Simulation summary

Q: What does r²SCAN+U give for Lu2FeTiO6 in P-1?
A: The average Bader volume of Lu is 12.4 Å3, the average Bader volume of Fe is 9.6 Å3, the average Bader volume of Ti is 6.6 Å3 and the average Bader volume of O is 12.8 Å3.

Task: estimate the r²SCAN+rVV10 result for monoclinic C3H9Cl4SSb in C2/c, #15.
Answer: average Bader volume of Sb 20.3 Å3, average Bader volume of C 11.4 Å3, average Bader volume of H 5.9 Å3, average Bader volume of S 16.9 Å3 and average Bader volume of Cl 32.2 Å3

Q: What does r2SCAN give for tetragonal BaLa3Ag4 in P4/mmm, #123?
A: The average Bader volume of Ba is 27.7 Å3, the average Bader volume of La is 25.6 Å3 and the average Bader volume of Ag is 31.9 Å3.

Q: What does r2SCAN give for Sc2ZrCu3Al3 in Amm2?
A: The average Bader volume of Sc is 11.4 Å3, the average Bader volume of Zr is 15.6 Å3, the average Bader volume of Cu is 23.8 Å3 and the average Bader volume of Al is 13.0 Å3.

Task: estimate the r2SCAN result for orthorhombic La6Ga2Ge in Immm, #71.
Answer: average Bader volume of La 30.3 Å3, average Bader volume of Ga 29.4 Å3 and average Bader volume of Ge 39.6 Å3

Q: What does r2SCAN give for tetragonal RbBaPaO4 in I4mm, #107?
A: The average Bader volume of Rb is 25.0 Å3, the average Bader volume of Ba is 26.8 Å3, the average Bader volume of Pa is 15.5 Å3 and the average Bader volume of O is 16.7 Å3.

Q: What does r2SCAN give for tetragonal Nb4W5 in I4/mmm, #139?
A: The average Bader volume of Nb is 15.3 Å3 and the average Bader volume of W is 17.8 Å3.

Q: What does r2SCAN give for monoclinic Ba16Rh3Au5 in Cm, #8?
A: The average Bader volume of Ba is 46.2 Å3, the average Bader volume of Rh is 43.4 Å3 and the average Bader volume of Au is 51.1 Å3.